{"compound": "ordered PbS0.5Se0.5", "space_group": "P4/nmm", "method": "PET-OMat-S (machine-learned potential)", "V/N [Å^3/atom]": 28.6}
{"compound": "fcc Li", "method": "DFT-PBEsol", "a-axis lattice constant [angstrom]": 4.322, "crystallographic density Dx [g/cc]": 0.571, "mean distance to the closest neighbouring atom [angstrom]": 3.056, "mean interatomic distance between lithium and its 12 nearest neighbouring atoms [angstrom]": 3.056, "experimental value": "a = 4.379 Å (β, fcc, low-temperature form), density 0.5445 g/cm³ (ccp, 78 K)"}
{"compound": "Zr4C3N", "space_group": "R-3m", "system": "(11-20) surface plane, 8.3 Å thick film", "method": "DFT (LDA)", "work function φ [eV]": 3.73}
{"compound": "InAl2NP2", "space_group": "P3m1", "method": "MACE-MPA-0+D3(BJ) (machine-learned potential)", "V/N [Å^3/atom]": 18.3}
{"compound": "Y3Sc4InN8", "space_group": "Pm", "system": "neutral Sc vacancy (site 3 of 4), 32-atom cell, from the pure elements", "method": "MACE-MPA-0 (machine-learned potential)", "formation energy [eV]": 7.37}
{"compound": "beta-TiCl3", "space_group": "P63/mcm", "system": "neutral Cl interstitial, 24-atom cell", "method": "r2SCAN+rVV10", "remark": "doubtful", "electronic density of states near the Fermi level (within about 0.4 eV) [states/eV per atom]": 0.212, "DOS spin polarization near EF [%]": -10.34, "total spin magnetic moment of the cell [Bohr magnetons]": 0.841}
{"compound": "rock-salt CdO", "system": "(001) surface plane, 12.0 Å thick film", "method": "optB86b-vdW", "calculated bandgap energy [eV]": 0.00, "experimental value": "bulk CdO (Fm-3m): optical gap 2.1 eV (mostly optical gaps, may exceed electronic gap)"}
{"compound": "TiWAl4", "space_group": "Fdd2", "method": "DFT-PBEsol", "crystallographic density Dx [g/cc]": 5.128, "mean distance to the closest neighbouring atom [angstrom]": 2.636, "a-axis lattice constant [angstrom]": 5.345, "lattice constant b [angstrom]": 9.341, "unit-cell edge length c [angstrom]": 17.62, "mean interatomic distance between aluminum and its 15 nearest neighbouring atoms [angstrom]": 3.254}
{"compound": "HfTiCSi", "space_group": "Pmc2_1", "system": "P at the C position (P_{C}), on 1 of 8 sublattice sites", "method": "PET-OMat-S (machine-learned potential)", "substitution energy [eV]": -1.39}
{"compound": "Bi3SbTe6", "system": "nanosheet", "method": "AM05", "EA [eV]": 4.31}
{"compound": "ZnSb2O6", "space_group": "P42/mnm", "system": "(001) surface, 4.7 Å film", "method": "PBE+D3(BJ)", "EA [eV]": 5.86}
{"compound": "ordered PdTe0.5Se1.5", "space_group": "P2_1", "method": "DFT (r2SCAN)", "remark": "doubtful: it includes the strain energy of another functional's geometry", "ΔEf [eV per atom]": -0.31}
{"compound": "Sn4Ge3C", "space_group": "P-43m", "method": "DFT (r2SCAN)", "ΔEf [eV per atom]": 0.35}
{"compound": "ordered NbAs0.75P0.25", "space_group": "Cm", "method": "DFT (r2SCAN)", "a-axis lattice constant [angstrom]": 12.17, "lattice constant b [angstrom]": 3.436, "unit-cell edge length c [angstrom]": 6.846}
{"compound": "InGaAlAs3", "space_group": "P3m1", "system": "(11-20) surface plane, 8.3 Å thick film", "method": "revPBE+D3(BJ)", "EA [eV]": 3.79}
{"compound": "Ga3FeO6", "space_group": "R3", "method": "DFT-PBE", "largest on-site spin moment [Bohr magnetons]": 3.988}
{"compound": "Ir2PtNiSi4", "space_group": "Pm", "system": "neutral Ir-on-Pt antisite defect (Ir_{Pt}), calculated in a cell of 32 atoms", "method": "DFT-PBE", "electronic density of states near the Fermi level (within about 0.4 eV) [states/eV per atom]": 0.244}
{"compound": "LaRu3Si2", "space_group": "P6/mmm", "system": "Sb at the Si position (Sb_{Si}), x_Sb = 25%", "method": "DFT-PBE", "remark": "doubtful: the average over energy may be far from the value at the Fermi level itself, and can even change the other way", "electronic density of states near the Fermi level (within about 0.4 eV) [states/eV per atom]": 0.828}
{"compound": "alpha-Ti3C2Si", "system": "neutral Si-site vacancy (V_{Si}), calculated in a cell of 48 atoms", "method": "DFT (LDA)", "electronic density of states near the Fermi level (within about 0.4 eV) [states/eV per atom]": 0.351}
{"compound": "HfPtSi2", "space_group": "Pmc21", "system": "Au substituting for Pt, under -1.2% of biaxial strain in the (010) plane (on the ordered crystal's own axes), 12.5% Au", "method": "DFT-PBE", "remark": "doubtful: the average over energy may be far from the value at the Fermi level itself, and can even change the other way", "electronic density of states near the Fermi level (within about 0.4 eV) [states/eV per atom]": 0.464}
{"compound": "ordered Ba0.5Ca0.5SnO3", "space_group": "Fm-3m", "method": "DFT-PBEsol", "Debye temperature from elastic constants [K]": 533.1}
{"compound": "BeCd2SSe2", "space_group": "Imm2", "system": "(010) surface plane, 18.4 Å thick film", "method": "HSE06@PBE", "ionization potential (IP) [eV]": 5.99}
{"compound": "MgFe2O4", "space_group": "I4_1/amd", "system": "neutral Mg-on-Fe antisite defect (Mg_{Fe}), calculated in a cell of 28 atoms", "method": "HSE03", "calculated widest band gap in the vicinity of the Fermi level [eV]": 0.836, "calculated E_gap (HOMO-LUMO) [eV]": 0.509, "total spin magnetic moment of the cell [Bohr magnetons]": 6, "largest on-site spin moment [Bohr magnetons]": 4.217}
{"compound": "CrSiTe3", "system": "nanosheet", "method": "hybrid DFT (HSE06)", "net magnetic moment μ [μB per atom]": 0.60}